Simulation summary

Q: What does PBEsol ΔSCF on r2SCAN+rVV10 geometries give for an N atom (in C6H20HfLaN3O2; bonded to 2 C and Hf; one of 2 alike) of the adsorbed product of the step La-O-H* + Hf(NMe2)4 → La-O-Hf(NMe2)3* + HNMe2 (earlier: LaCp3 binds at O-H and loses Cp as CpH, then H2O replaces the grafted group's Cp with OH, releasing CpH (twice)) on α-cristobalite SiO2(101) surface with 4.9 single silanol groups per nm² (coverage 0.61 per nm²) (remark: its lab check passed, but had no case like this; the product may have lower forms; less sure, as electrons probably drifted into a level that the hole pulls down)?
A: The N 1s XPS peak position on a binding-energy scale zeroed at the adsorbate-free surface's vacuum level and calibrated with one measured line is 403.33 eV.

Task: estimate the LAK on r2SCAN geometries result for an In atom (neighbours O at 2.01, 2.04, 2.12 and 2.31 Å; nearest metal Zn at 3.07 Å; 2.22 Å from the defect) at an O vacancy (charge +2; the missing O was bonded to 2 In and 1 Ga; nearest metals In at 2.2 Å, Ga at 2.5 Å, Zn at 3.2 Å, Zn at 3.3 Å and In at 3.3 Å) in amorphous In-Ga-Zn oxide (In:Ga:Zn = 5:1:6) (remark: such values missed their lab check, which had only other elements; a learned potential made the glass; includes a lasting rearrangement of the glass).
Answer: ¹¹⁵In nuclear quadrupole coupling constant (C_Q) 482 MHz and electric field gradient asymmetry parameter 0.70

Q: What does DFT-r2SCAN give for an O atom (bonded to 1 In and 3 Ga; 2.81 Å from the defect) at an O vacancy holding one H (charge +1; as H on metal; the missing O was bonded to 1 In, 1 Ga and 1 Zn; nearest metals Ga at 2.0 Å, In at 2.3 Å, Zn at 2.5 Å, Ga at 2.8 Å and Ga at 3.2 Å) in amorphous InGaZnO4 (a-InGaZnO4) (remark: not checked against measurements; a learned potential made the glass; without the cell's charged background, about 0.2 eV higher per unit of positive charge; with the core hole its sign may differ)?
A: The initial-state O 1s binding energy relative to the average for oxygen in the defect-free film is 0.27 eV and the O 1s binding energy shift in the initial-state approximation, relative to the same atom without the defect is 0.08 eV.

Q: What does DFT-HSE06 give for a Ga dangling bond (backed by three N) near the interface of Al2SiO5 on GaN(0001) (0.8 Å into the GaN from interface 1, the Ga face, (0001), of GaN against Al2SiO5) (remark: one site in one model; one charge is only metastable; this method failed its lab check on Si and SiC)?
A: The vertical charge transition level above the GaN VBM (charge -1 → 0) is 2.57 eV, the Franck-Condon relaxation energy in charge state 0 after the vertical transition from -1 is 0.96 eV and the total mass-weighted displacement, 0/-1 is 3.0 amu^½ Å.

Q: What does r2SCAN+rVV10 give for one He atom in porous organosilicate glass (SiCOH) with two methyl groups to three Si (modelled as Si27C18O45H54) (at one cell's bottleneck, centred 2.62 Å from the nearest atom of the undisturbed glass, closest contact He to H 2.72 Å, at the transition state) (remark: the glass is a bond-switching model)?
A: The highest harmonic frequency of the guest (host atoms fixed) is 130 cm-1 and the 2nd highest harmonic eigenfrequency of the guest with the glass immobilised is 80 cm-1.

Q: What does r2SCAN ΔSCF give for an In atom (with a share of the trapped electrons; neighbours O at 2.10, 2.23, 2.36 and 2.37 Å; nearest metal Zn at 2.81 Å; 5.36 Å from the defect) at interstitial H (charge -1; as a hydroxyl; nearest metals Ga at 2.5 Å, Ga at 2.6 Å, Zn at 2.7 Å, Zn at 2.7 Å and Zn at 3.0 Å) in amorphous In-Ga-Zn oxide (In:Ga:Zn = 2:1:2) (remark: not checked against measurements; a learned potential made the glass; it may ionize in a larger cell; metals trap two of the electrons, and in HSE06 such forms are almost never as stable as charge +1; includes a lasting rearrangement of the glass; without the cell's charged background, about 0.2 eV higher per unit of positive charge)?
A: The In 3d core-level shift (CLS) from the mean In binding energy in the pristine film is -0.57 eV.

Q: What does HSE06 on r2SCAN geometries give for a Ga atom (neighbours O at 1.82, 1.83, 1.87 and 1.87 Å; nearest metal Ga at 3.05 Å; 4.28 Å from the defect) at an O vacancy holding one H (charge 0; as H on metal; the missing O was bonded to 3 Ga; nearest metals Ga at 1.7 Å, Ga at 2.2 Å, Ga at 2.3 Å, Zn at 3.2 Å and Ga at 3.5 Å) in amorphous gallium zinc oxide with an atomic Ga:Zn ratio of 5:1 (remark: a learned potential made the glass; this form is never the stable one in HSE06)?
A: The atomic s spin population ρs in the PAW sphere is 0.004 electrons, the on-site p spin magnetisation within the PAW radius is 0.003 electrons and the net spin of d character in the atom's projector augmented-wave sphere is 0.001 electrons.

Q: What does LAK on r2SCAN geometries give for a Zn atom (neighbours O at 1.91, 1.94, 2.00 and 2.13 Å; nearest metal Zn at 2.77 Å; 5.2 Å from the defect) at an O vacancy (charge +1; the missing O was bonded to 1 Ga and 3 Zn; nearest metals Ga at 1.9 Å, Zn at 2.5 Å, Zn at 2.6 Å, Zn at 2.7 Å and Ga at 3.6 Å) in amorphous Ga-Zn oxide (Ga:Zn = 1:1) (remark: not checked against measurements; a learned potential made the glass; the isotropic part lacks core polarization; this form is never the stable one in HSE06)?
A: The isotropic ⁶⁷Zn hyperfine coupling constant is 8.1 MHz, the smallest-magnitude principal value of the ⁶⁷Zn hyperfine tensor is 7.3 MHz, the principal value of A(⁶⁷Zn) with the second-largest magnitude is 7.6 MHz and the principal ⁶⁷Zn hyperfine coupling constant of largest magnitude is 9.5 MHz.

Q: What does PBEsol on r2SCAN geometries give for vacancy-mediated migration of Mo in Ti2N (P42/mnm, #136) (on Ti's site, paired with a vacancy of Ti) (remark: the same calculation in r2SCAN missed its lab check)?
A: The activation energy for diffusion with a frozen-in vacancy concentration is 3.01 eV.

Q: What does ωB97X-D3(BJ) give for gaseous SeMe(SiH3) (name: methyl(silyl)selenium)?
A: The net atomic charge of selenium in the Hirshfeld scheme is -0.08 e, the net Hirshfeld charge on the Me ligand is 0.03 e and the Hirshfeld charge on SiH3 is 0.05 e.

Task: estimate the DFT-r2SCAN result for Ti substituting for Si at the coincidence interface of C54 TiSi2(001) with Si-terminated 3C-SiC(111) (substituting for Si 0.7 Å from the interface plane, one antisite atom per 0.59 nm², matched at 3:7 surface cells, rotated by 10.7°, SiC strained by 1.6% and 1%, with a the shortest axis and c the longest) (remark: not checked against measurements; an idealized interface, with no sites tried inside the SiC; the antisite atom relaxes over 1 Å off that site).
Answer: segregation energy relative to a substitutional site in bulk TiSi2 (negative = favorable segregation) -1.57 eV

Task: estimate the rev-vdW-DF2 result for CHCHCC adsorbate on Al3Ti(110), Al-terminated.
Answer: net atoms-in-molecules (AIM) charge of the adsorbate -3.19 e, ΔΦ upon adsorption (1 adsorbate per 1.4 nm²) -0.17 eV and highest harmonic vibrational frequency of the adsorbate 3059 cm-1

Q: What does ωB97X-D3(BJ) give for the transition state of the gas-phase reaction Si(CH3)3(NHSi(CH3)3) + cyclo[OSiH2OSiH2OSiH2OSiH2] → Si(CH3)3(NHSiH2OSiH2OSiH2OSiH2OSi(CH3)3) (singlet path; second reactant: a molecular model of a siloxane ring of four Si; surface modeled: silica)?
A: The Si···N separation in the nascent bond is 1.80 angstrom and the Mayer bond order (MBO) of the Si–N bond being formed is 0.88.

Task: estimate the r2SCAN+rVV10 result for an F atom (in C4F4; bonded to C; F-C 1.35 Å; one of 2 alike) of reacted hexafluorobutadiene (split into C4F4 (on O and Zr) and 2 × F (on Zr)) on bare (-111) surface of monoclinic ZrO2 (coverage 0.75 per nm²) (remark: other products may be lower).
Answer: height h above the top non-H atom of the adsorbate-free slab 2.9 angstrom

Task: estimate the r2SCAN on r2SCAN+rVV10 geometries result for intact adsorbed COS on adsorbate-free Rh (111) facet (coverage 1.01 per nm²) (remark: at best metastable, as a reacted form is lower).
Answer: surface work function in the presence of the adsorbate 4.80 eV

Task: estimate the transition-state theory on HSE06-D3(BJ)//r2SCAN+rVV10 result for the reaction [C2H5O]* + MoO2Cl2 → Cl* + [C2H5O]MoO2Cl at a full inhibitor layer of ethanol (bound by EtOH + OH* → C2H5O* + H2O; 4.1 per nm²), less one molecule per cell, on amorphous TiO2 with 4.1 OH/nm² (1.46 nm² cell, gas at 10 Pa) (remark: not checked against measurements; in the adsorbed product the ligand only bridges to the surface; one patch of a glass that a learned potential made; with estimated vibrations).
Answer: Ea,des of the gaseous product at 400 °C (Arrhenius) 1.52 eV and common logarithm of k_des in s⁻¹ for the volatile product at 400 °C 7.7

Q: What does harmonic transition-state theory on r2SCAN+rVV10//rev-vdW-DF2 give for the reaction Ni(iPr-amd)2* → Ni(iPr-amd)* + iPr-amd* on Al/Ni-terminated NiAl(110) precovered with 0.6 iPr-amd per nm² (1.64 nm² cell, iPr-amd: N,N'-diisopropylacetamidinate) (remark: the same calculation in rev-vdW-DF2 missed its lab check on clean surfaces' barriers; the barrier may be far too high, as the top wasn't joined to the reactant; no saddle, as the path falls straight to the products; may be too fast, as any rise to the separated fragments isn't counted)?
A: The decadic logarithm of the forward rate coefficient in s⁻¹ at 200 °C is 9.2, the decadic logarithm of the forward rate coefficient in s⁻¹ at 300 °C is 9.1 and the decadic logarithm of the forward rate coefficient in s⁻¹ at 400 °C is 9.0.

Q: What does HSE06 at r2SCAN's lattice give for a C-on-O substitution in wurtzite ZnO (P63mc, #186) (charge -1, Cs symmetry, local vibrational mode: the highest of 3, mainly a stretch of Zn-C) (remark: its lab check passed, but had no case like this)?
A: The harmonic frequency ω is 635 cm-1.

Q: What does BEEF-vdW on rev-vdW-DF2 geometries give for an ordered monolayer of the carboxylic acid C7H6O2 (R-COOH → RCOO* + ½ H2, R = phenyl) on Mo(110) (clean surface) (4.77 molecules per nm², 2 per cell) (remark: this kind of calculation missed its lab check; such changes were mostly too negative; a carboxylate has bent over, and binds through its carbon too)?
A: The change in work function after coating (Δφ) is -1.24 eV.

Task: estimate the r2SCAN+rVV10//rev-vdW-DF2 result for SiI3N(CH3)2(ads) → SiI2N(CH3)2(ads) + I(ads) on Si-terminated TaSi2(10-12) (remark: the same calculation in rev-vdW-DF2 missed its lab check).
Answer: forward barrier Ea,fwd, referenced to the adsorbed reactant 0.22 eV and transition-state energy relative to the gas-phase reactant -0.73 eV

Task: estimate the DFT-PBEsol result for I on C's site in C (Fd-3m) (charge +1) (remark: from a small supercell, whose images affect the defect strongly; the force constants are rough).
Answer: harmonic iodine–carbon stretch constant for the 3 closest carbon atoms 21.0 eV/Å² and I–C stretching force constant for the 4th nearest C atom 18.3 eV/Å²

Task: estimate the a collision-limit estimate on ωB97M(2)//PBE0-D3(BJ) result for the gas-phase reaction InBr3(PH3) → InBr3 + PH3 (remark: not checked against measurements).
Answer: upper limit of log10 k∞ (k∞ in s⁻¹) at 200 °C 10.0, upper limit of log10 k∞ (k∞ in s⁻¹) at 300 °C 11.2 and upper limit of log10 k∞ (k∞ in s⁻¹) at 400 °C 12.1

Q: What does r2SCAN-D4//ωB97X-D3(BJ) give for the gas-phase ion-pair formation e⁻ + Ge(tBu)Cl3 → GeCl3⁻ + tBu⁺ + e⁻ (remark: not checked against measurements)?
A: The thermodynamic energy threshold E_thr at 0 K is 5.83 eV.

Task: estimate the DFT-r2SCAN result for a free-standing 0.41 nm thick (111) film of Cu (Fm-3m) (2 atomic layers).
Answer: separation of atomic planes 1 and 2 from the top after relaxation 2.057 angstrom